Simulation summary

compound; symmetry; functional; result
monoclinic TiNb2S4 (titanium niobium sulfide); C2/m, monoclinic; r2SCAN meta-GGA; "per-atom electron population of the occupied Ti(3d) states 2.7; occupied Ti 3d band centre relative to EF -2.61 eV; per-atom electron population of the occupied Nb(4d) states 4.2; occupied Nb 4d band centre relative to EF -3.06 eV; per-atom electron population of the occupied S(3p) states 4.5; occupied S 3p band centre relative to EF -4.38 eV"
tetragonal BaMg2Ge2 (barium magnesium germanide); P4/nmm, tetragonal; r2SCAN meta-GGA; "per-atom electron population of the occupied Ba(5p) states 6.0; occupied Ba 5p band centre relative to EF -13.49 eV; per-atom electron population of the occupied Ge(4s) states 1.7; occupied Ge 4s band centre relative to EF -7.96 eV; per-atom electron population of the occupied Ge(4p) states 4.0; occupied Ge 4p band centre relative to EF -1.77 eV"
monoclinic Sr3Sc2ZrAs6 (strontium scandium zirconium arsenide); C2/m, monoclinic; r2SCAN+rVV10; "per-atom electron population of the occupied Sc(3d) states 1.7; per-atom electron population of the occupied Zr(4d) states 2.7; per-atom electron population of the occupied As(4s) states 1.7; occupied As 4s band centre relative to EF -9.68 eV; per-atom electron population of the occupied As(4p) states 4.3; occupied As 4p band centre relative to EF -1.56 eV"
tetragonal intermetallic Ba3Ag2; I4/mmm, tetragonal; r2SCAN+rVV10; "per-atom electron population of the occupied Ba(5p) states 6.0; occupied Ba 5p band centre relative to EF -14.43 eV; per-atom electron population of the occupied Ag(4d) states 9.9; occupied Ag 4d band centre relative to EF -4.91 eV"
hexagonal intermetallic Y6VBi2; P-62m, hexagonal; r2SCAN+rVV10; "per-atom electron population of the occupied Y(4d) states 2.1; occupied Y 4d band centre relative to EF -1.44 eV; per-atom electron population of the occupied V(3d) states 3.8; occupied V 3d band centre relative to EF -1.12 eV; per-atom electron population of the occupied Bi(6s) states 1.6; occupied Bi 6s band centre relative to EF -11.35 eV"
monoclinic Er2CuB4O10; P2_1/c, monoclinic; r2SCAN+U; "per-atom electron population of the occupied O(2p) states 4.9; VBM-referenced center of mass of the occupied O 2p partial DOS -3.45 eV"
tetragonal Cs3IrCl7 (cesium iridium chloride); P4/mbm, tetragonal; r2SCAN+rVV10; "per-atom electron population of the occupied Cs(5p) states 6.0; VBM-referenced center of mass of the occupied Cs 5p partial DOS -6.61 eV; per-atom electron population of the occupied Ir(5d) states 7.1; VBM-referenced center of mass of the occupied Ir 5d partial DOS -3.00 eV; per-atom electron population of the occupied Cl(3p) states 5.5; VBM-referenced center of mass of the occupied Cl 3p partial DOS -2.06 eV"
hexagonal intermetallic Sc3Ir2Zn3; P-62m, hexagonal; r2SCAN meta-GGA; "per-atom electron population of the occupied Sc(3d) states 2.0; occupied Sc 3d band centre relative to EF -2.47 eV; per-atom electron population of the occupied Ir(5d) states 8.3; occupied Ir 5d band centre relative to EF -2.87 eV; per-atom electron population of the occupied Zn(3d) states 10; occupied Zn 3d band centre relative to EF -7.42 eV"